the H-doped Σ5 (210)[001] symmetric tilt grain boundary in bcc W (solute coverage 1.11 atoms/nm²) was studied in RPBE (remark: the same calculation in r2SCAN missed its lab check), where its energy change on moving the solute from its most stable bulk W site to the most stable segregation site (negative if bound) equals -0.97 eV.